Computed values

Formula & Space group & System & Method & Remark & Result & measured \\
\hline
BeCN₂ & I4̄2d & external pressure of 12 GPa & GW (G0W0@PBEsol) & - & calculated energy band gap 6.30 eV & - \\
K₂AsF₅ & I4mm & - & DFT-LDA & - & enthalpy of formation -2.67 eV per atom & - \\
CsNa2As & Fm-3m & - & AM05 & - & V/N 28.9 Å3/atom & - \\
HfS₂ (hafnium disulphide) & R3̄m & external pressure of 0.5 GPa & HSE06+D3 & - & calculated minimum direct band gap 2.936 eV & - \\
Sn₃S₃Se₂Te & R3 & - & rVV10 & - & bulk modulus K 35 GPa & - \\
Al₄S₂TeSe₃ & P1 & - & HSE06 hybrid DFT & - & calculated energy band gap 3.26 eV & - \\
HfCo₄Pt & F4̄3m & - & DFT (PBEsol) & - & magnetization M 0.92 μB per atom & - \\
Au4SnSiS6 & Cm & - & r²SCAN+SOC & - & V/N 25.3 Å3/atom & - \\
YRu₂P₂ & I4/mmm & under +3.38% shear between [100] and [001] & r²SCAN-L & - & electronic density of states near the Fermi level (within about 0.2 eV) 0.378 states/eV per atom & - \\
Hg₂Cd₂SeTe₃ & Amm2 & - & DFT (PBEsol) & - & modulus of rigidity (Hill average) 13.79 GPa; Young's modulus E in the Hill approximation 37.39 GPa; Poisson's ratio (Voigt–Reuss–Hill average) 0.356; longitudinal wave velocity of the polycrystalline aggregate 2.995 km/s; vt (polycrystal) 1.416 km/s; elastic-constant Debye temperature TD 148.1 K & - \\
VFe₄Pd & F4̄3m & at the lattice parameters of NbFe₄Pd & DFT (PBEsol) & doubtful & electronic density of states near the Fermi level (within about 0.2 eV) 0.982 states/eV per atom; spin polarization ratio near the Fermi energy -8.47 %; largest on-site spin moment 1.897 Bohr magnetons & - \\
MgCdO₂ & R3̄m & +0.8% biaxial strain parallel to (0001) & DFT (PBEsol) & - & energy relative to the unstrained structure 1.072 meV/atom; ⟨σ∥⟩ (tension positive) 2.092 GPa & - \\
Na₂SrPbI₆ & R3 & - & r2SCAN meta-GGA & without LO-TO splitting & highest-frequency Γ mode without LO–TO splitting 140 cm⁻¹ & - \\
F (fluorine) & I4/m & - & HSE06+D3 & - & softest optical mode frequency at q = 0 (negative if unstable) -44.04 cm⁻¹ & - \\
TaRhCoZn & I-4m2 & at 20 GPa & HSE06 hybrid DFT & - & electronic density of states near the Fermi level (within about 0.2 eV) 0.241 states/eV per atom; mean Fermi velocity ⟨vF⟩ 7.337 10⁵ m/s & - \\
HgTe (mercuric telluride) & P3₂21 & +2% biaxial strain parallel to (112̄0) & DD-r²SCANH & - & calculated minimum direct band gap 1.744 eV & unstrained HgTe (F-43m): band gap = 0.0 eV (300 K) \\